HSE06 run on monoclinic hafnium(IV) oxide, interstitial Cu (Cu(i)), charge state +1 finished: nearest-neighbor Cu–Hf distance = 2.53 Å